First-principles data

[PBEsol on HSE06 geometries] monoclinic HfO2 [P21/c], Lu on Hf's site next to Ti on Hf's site, charge +1, spin 1, about C1 symmetry, nucleus: Ti with 7 O at 1.82 to 2.22 Å, part of the defect, 2.08 Å from the atom with the most spin: local spin population from Voronoi analysis = -0.029 electrons